{"formula": "α-cristobalite SiO2(101) with 4.9 single silanols per nm²", "case": "gain peak (mostly the O-H stretch of weakly hydrogen-bonded OH bonded to Si; the 2nd highest in wavenumber of 4 such) in the infrared difference spectrum (after less before, reacting groups only, field normal to the surface, 20 cm-1 line width) of the step O-H* + MoOCl4 → O-MoOCl3* + HCl, 1.6 nm² cell", "xc": "r²SCAN+rVV10", "remark": "not checked against measurements; the product may have lower forms", "IR intensity gain per cell, expressed as a single line of equal peak height [km/mol]": 13}
{"formula": "clean, 2×1-reconstructed (001) face of silicon", "case": "gain peak (mostly the symmetric B-H stretch of BH2 bonded to two Ge) in the infrared difference spectrum (after less before, reacting groups only, field normal to the surface, 20 cm-1 line width) of the step BH3(g) → BH2* + H* (at the two atoms of one dimer (bare Ge and bare Ge)), slab model with a cell area of 2.4 nm²", "xc": "r²SCAN+rVV10", "remark": "not checked against measurements; this method's intensities are noisy on Si and Ge, and weak ones by twofold or more; the product may have lower forms", "IR intensity gain per cell, expressed as a single line of equal peak height [km/mol]": 19}